First-principles data

1. overlayer of SiF species on the NiSi(010) slab terminated by both Ni and Si atoms (bulk axes b < a < c), lateral cell area: 1.16 nm²: r2SCAN+rVV10//rev-vdW-DF2 (remark: not checked against measurements; the surface itself rearranges; at best metastable in rev-vdW-DF2; a forced packing, past saturation) mean energy of formation per adspecies at a surface density of 13.9 nm⁻², relative to HF(g), SiH4(g) and H2(g) -1.27 eV
2. an adlayer of Cp on Si-terminated NbSi2(10-12), 2.05 nm² cell: rev-vdW-DF2 (remark: not checked against measurements) average formation energy per adsorbate at a coverage of 3.9 nm⁻², relative to gas-phase CH4 and H2 5.48 eV, average formation energy per adsorbate at a coverage of 4.4 nm⁻², relative to gas-phase CH4 and H2 5.67 eV, average formation energy per adsorbate at a coverage of 5.9 nm⁻², relative to gas-phase CH4 and H2 6.09 eV
3. an adlayer of acac on Al-terminated θ-CuAl2(001), 1.46 nm² cell, acac: acetylacetonate: rev-vdW-DF2 (remark: not checked against measurements; the surface itself rearranges) mean energy of formation per adspecies at a surface density of 1.4 nm⁻², relative to CH4(g), H2O(g) and H2(g) 2.46 eV, mean energy of formation per adspecies at a surface density of 2.7 nm⁻², relative to CH4(g), H2O(g) and H2(g) 2.46 eV, mean energy of formation per adspecies at a surface density of 3.4 nm⁻², relative to CH4(g), H2O(g) and H2(g) 2.91 eV, mean energy of formation per adspecies at a surface density of 4.1 nm⁻², relative to CH4(g), H2O(g) and H2(g) 3.40 eV
4. atomic fluorine adsorbed as a layer on Co/Si-terminated CoSi(100), lateral cell area: 1.17 nm²: r2SCAN+rVV10//rev-vdW-DF2 (remark: not checked against measurements; the slab's lower magnetic state isn't used) average formation energy per adsorbate at a coverage of 0.9 nm⁻², relative to gas-phase F2 -4.08 eV, average formation energy per adsorbate at a coverage of 2.6 nm⁻², relative to gas-phase F2 -4.07 eV, average formation energy per adsorbate at a coverage of 5.1 nm⁻², relative to gas-phase F2 -4.00 eV
5. an adlayer of CH on Si-terminated PtSi(011) (axes b < a < c), 1.58 nm² cell: RPBE//rev-vdW-DF2 (remark: not checked against measurements; the surface itself rearranges) average formation energy per adsorbate at a coverage of 7.6 nm⁻², relative to gas-phase CH4 and H2 2.18 eV, average formation energy per adsorbate at a coverage of 8.2 nm⁻², relative to gas-phase CH4 and H2 2.25 eV, average formation energy per adsorbate at a coverage of 10.1 nm⁻², relative to gas-phase CH4 and H2 2.37 eV
6. CH3C adlayer on Si-terminated NiSi2(111), lateral cell area: 1.15 nm²: optB88-vdW//rev-vdW-DF2 (remark: not checked against measurements; lies above a mixture of thinner and denser layers in rev-vdW-DF2) average formation energy per adsorbate at a coverage of 1.7 nm⁻², relative to gas-phase CH4 and H2 2.41 eV, average formation energy per adsorbate at a coverage of 2.6 nm⁻², relative to gas-phase CH4 and H2 2.35 eV
7. atomic carbon adsorbed as a layer on Al/Rh-terminated RhAl(110), lateral cell area: 1.01 nm²: optB88-vdW//rev-vdW-DF2 (remark: not checked against measurements; the surface itself rearranges; at best metastable in rev-vdW-DF2; lies above a mixture of thinner and denser layers in rev-vdW-DF2) average formation energy per adsorbate at a coverage of 8.9 nm⁻², relative to gas-phase CH4 and H2 3.39 eV
8. CH overlayer on Cu(111), lateral cell area: 0.9 nm²: optB88-vdW//rev-vdW-DF2 average formation energy per adsorbate at a coverage of 1.1 nm⁻², relative to gas-phase CH4 and H2 2.45 eV, average formation energy per adsorbate at a coverage of 4.4 nm⁻², relative to gas-phase CH4 and H2 2.39 eV
9. an adlayer of HCOO on Mo(111), 1.2 nm² cell: r2SCAN+rVV10//rev-vdW-DF2 (remark: lies above a mixture of thinner and denser layers in rev-vdW-DF2) mean energy of formation per adspecies at a surface density of 10.0 nm⁻², relative to H2O(g), CH4(g) and H2(g) 0.79 eV
10. BH overlayer on Ru(10-11), lateral cell area: 0.93 nm²: RPBE//rev-vdW-DF2 (remark: lies above a mixture of thinner and denser layers in rev-vdW-DF2) average formation energy per adsorbate at a coverage of 19.4 nm⁻², relative to gas-phase BH3 and H2 -1.39 eV
11. CH3C-covered Si-terminated tetragonal WSi2(112), lateral cell area: 1.24 nm²: RPBE//rev-vdW-DF2 (remark: not checked against measurements; the surface itself rearranges) average formation energy per adsorbate at a coverage of 5.6 nm⁻², relative to gas-phase CH4 and H2 2.40 eV, average formation energy per adsorbate at a coverage of 6.4 nm⁻², relative to gas-phase CH4 and H2 2.48 eV, average formation energy per adsorbate at a coverage of 8.0 nm⁻², relative to gas-phase CH4 and H2 2.69 eV, average formation energy per adsorbate at a coverage of 8.8 nm⁻², relative to gas-phase CH4 and H2 2.89 eV
12. (CH3)3CN-covered Mo/N-terminated β-Mo2N(001) surface, lateral cell area: 1.62 nm²: RPBE//rev-vdW-DF2 (remark: not checked against measurements; the surface itself rearranges; a forced packing, past saturation) mean energy of formation per adspecies at a surface density of 4.9 nm⁻², relative to CH4(g), NH3(g) and H2(g) 5.36 eV, mean energy of formation per adspecies at a surface density of 5.6 nm⁻², relative to CH4(g), NH3(g) and H2(g) 6.05 eV
13. CH2CHCH2 adlayer on Si-terminated CoSi2(111), lateral cell area: 1.12 nm²: RPBE//rev-vdW-DF2 (remark: not checked against measurements; the surface itself rearranges; the thin slab's top layer has slid) average formation energy per adsorbate at a coverage of 4.5 nm⁻², relative to gas-phase CH4 and H2 3.77 eV, average formation energy per adsorbate at a coverage of 5.4 nm⁻², relative to gas-phase CH4 and H2 3.87 eV, average formation energy per adsorbate at a coverage of 6.3 nm⁻², relative to gas-phase CH4 and H2 3.95 eV, average formation energy per adsorbate at a coverage of 8.1 nm⁻², relative to gas-phase CH4 and H2 4.13 eV
14. an adlayer of HfCp on Si-terminated HfSi(210) (axes b < c < a), 1.07 nm² cell: r2SCAN+rVV10//rev-vdW-DF2 (remark: not checked against measurements; a forced packing, past saturation) average formation energy per adsorbed species at 5.6 per square nanometre, referred to solid hafnium and the gases CH4 and H2 5.98 eV
15. N(CH3)2 adlayer on Si-terminated C54-TiSi2(111), lateral cell area: 1.36 nm²: optB88-vdW//rev-vdW-DF2 (remark: not checked against measurements; the surface itself rearranges; may be far too high, as forms that rebuild the surface were set aside) mean energy of formation per adspecies at a surface density of 6.6 nm⁻², relative to CH4(g), NH3(g) and H2(g) 1.66 eV, mean energy of formation per adspecies at a surface density of 7.3 nm⁻², relative to CH4(g), NH3(g) and H2(g) 1.85 eV, mean energy of formation per adspecies at a surface density of 8.1 nm⁻², relative to CH4(g), NH3(g) and H2(g) 2.23 eV, mean energy of formation per adspecies at a surface density of 8.8 nm⁻², relative to CH4(g), NH3(g) and H2(g) 2.79 eV
16. CHC adlayer on Si-terminated Mo3Si(110), lateral cell area: 1.35 nm²: r2SCAN+rVV10//rev-vdW-DF2 (remark: not checked against measurements) average formation energy per adsorbate at a coverage of 0.7 nm⁻², relative to gas-phase CH4 and H2 3.18 eV, average formation energy per adsorbate at a coverage of 3.0 nm⁻², relative to gas-phase CH4 and H2 3.19 eV, average formation energy per adsorbate at a coverage of 4.4 nm⁻², relative to gas-phase CH4 and H2 3.18 eV, average formation energy per adsorbate at a coverage of 5.9 nm⁻², relative to gas-phase CH4 and H2 3.20 eV
17. an adlayer of atomic P on Si-terminated hexagonal MoSi2(10-11), 1.07 nm² cell: optB88-vdW//rev-vdW-DF2 (remark: not checked against measurements; at best metastable in rev-vdW-DF2) average formation energy per adsorbate at a coverage of 16.9 nm⁻², relative to gas-phase PH3 and H2 -0.21 eV
18. CN overlayer on Pt(111), lateral cell area: 1.29 nm²: optB88-vdW//rev-vdW-DF2 mean energy of formation per adspecies at a surface density of 0.8 nm⁻², relative to CH4(g), NH3(g) and H2(g) 2.63 eV, mean energy of formation per adspecies at a surface density of 3.1 nm⁻², relative to CH4(g), NH3(g) and H2(g) 2.74 eV, mean energy of formation per adspecies at a surface density of 4.7 nm⁻², relative to CH4(g), NH3(g) and H2(g) 2.77 eV, mean energy of formation per adspecies at a surface density of 6.2 nm⁻², relative to CH4(g), NH3(g) and H2(g) 2.84 eV, mean energy of formation per adspecies at a surface density of 7.8 nm⁻², relative to CH4(g), NH3(g) and H2(g) 2.93 eV, mean energy of formation per adspecies at a surface density of 9.3 nm⁻², relative to CH4(g), NH3(g) and H2(g) 3.01 eV
19. adlayer of acac on Si-terminated MnP-type RhSi(011) (axes b < a < c), 1.58 nm² cell, acac: acetylacetonate: optB88-vdW//rev-vdW-DF2 (remark: not checked against measurements; the surface itself rearranges) mean energy of formation per adspecies at a surface density of 5.1 nm⁻², relative to CH4(g), H2O(g) and H2(g) 4.27 eV
20. adlayer of atomic Ru on Ru/Si-terminated CsCl-type RuSi(110), lateral cell area: 0.97 nm²: r2SCAN+rVV10//rev-vdW-DF2 (remark: not checked against measurements; lies above a mixture of thinner and denser layers in rev-vdW-DF2; may include the slab's own magnetism; the program warned about an electronic state) ΔE_f per adsorbate at 8.2 nm^-2 vs. Ru(s), mean 1.19 eV
21. an adlayer of Cp on Al/Ir-terminated IrAl(110), 1.79 nm² cell: RPBE//rev-vdW-DF2 (remark: not checked against measurements; a forced packing, past saturation) average formation energy per adsorbate at a coverage of 4.5 nm⁻², relative to gas-phase CH4 and H2 7.34 eV
22. an adlayer of CH3C on Al-terminated RuAl(100), 1.07 nm² cell: r2SCAN+rVV10//rev-vdW-DF2 (remark: not checked against measurements) average formation energy per adsorbate at a coverage of 7.4 nm⁻², relative to gas-phase CH4 and H2 3.02 eV, average formation energy per adsorbate at a coverage of 8.4 nm⁻², relative to gas-phase CH4 and H2 3.04 eV
23. SiCl overlayer on Co(0001), lateral cell area: 0.85 nm²: rev-vdW-DF2 (remark: not checked against measurements) mean energy of formation per adspecies at a surface density of 1.2 nm⁻², relative to SiH4(g), HCl(g) and H2(g) -2.01 eV, mean energy of formation per adspecies at a surface density of 4.7 nm⁻², relative to SiH4(g), HCl(g) and H2(g) -2.12 eV, mean energy of formation per adspecies at a surface density of 5.9 nm⁻², relative to SiH4(g), HCl(g) and H2(g) -2.12 eV, mean energy of formation per adspecies at a surface density of 7.1 nm⁻², relative to SiH4(g), HCl(g) and H2(g) -2.12 eV, mean energy of formation per adspecies at a surface density of 9.4 nm⁻², relative to SiH4(g), HCl(g) and H2(g) -1.95 eV, mean energy of formation per adspecies at a surface density of 10.6 nm⁻², relative to SiH4(g), HCl(g) and H2(g) -1.81 eV
24. Me-amd adlayer on Ni(111), 1.32 nm² cell, Me-amd: N,N'-dimethylacetamidinate: optB88-vdW//rev-vdW-DF2 (remark: not checked against measurements; a forced packing, past saturation) mean energy of formation per adspecies at a surface density of 4.5 nm⁻², relative to CH4(g), NH3(g) and H2(g) 4.18 eV
25. adlayer of RhCp on Rh(211), lateral cell area: 1.78 nm²: optB88-vdW//rev-vdW-DF2 (remark: not checked against measurements; lies above a mixture of thinner and denser layers in rev-vdW-DF2) average formation energy per adsorbed species at 3.9 per square nanometre, referred to solid rhodium and the gases CH4 and H2 4.70 eV
26. Al(CH3) adsorbed on Al-terminated γ-TiAl(110), lateral cell area: 1.37 nm²: RPBE//rev-vdW-DF2 (remark: not checked against measurements; at best metastable in rev-vdW-DF2) average formation energy per adsorbed species at 10.2 per square nanometre, referred to solid aluminum and the gases CH4 and H2 0.83 eV, average formation energy per adsorbed species at 11.0 per square nanometre, referred to solid aluminum and the gases CH4 and H2 0.99 eV
27. Cl overlayer of adatoms on Si-terminated Mo5Si3(110), lateral cell area: 1.01 nm²: RPBE//rev-vdW-DF2 (remark: not checked against measurements; the surface itself rearranges) average formation energy per adsorbate at a coverage of 14.9 nm⁻², relative to gas-phase Cl2 -0.53 eV
28. an adlayer of atomic Ta on Si-terminated TaSi2(10-12), 1.53 nm² cell: optB88-vdW//rev-vdW-DF2 (remark: not checked against measurements; lies above a mixture of thinner and denser layers in rev-vdW-DF2) ΔE_f per adsorbate at 2.0 nm^-2 vs. Ta(s), mean 0.79 eV
29. atomic I overlayer on Si-terminated IrSi(011), with axes b < a < c, lateral cell area: 1.57 nm²: optB88-vdW//rev-vdW-DF2 (remark: not checked against measurements; lies above a mixture of thinner and denser layers in rev-vdW-DF2) average formation energy per adsorbate at a coverage of 8.3 nm⁻², relative to gas-phase I2 -1.16 eV, average formation energy per adsorbate at a coverage of 8.9 nm⁻², relative to gas-phase I2 -1.08 eV
30. atomic carbon adsorbed as a layer on Al/Co-terminated CoAl(110), lateral cell area: 0.91 nm²: rev-vdW-DF2 (remark: not checked against measurements; the program warned about an electronic state) average formation energy per adsorbate at a coverage of 8.8 nm⁻², relative to gas-phase CH4 and H2 2.42 eV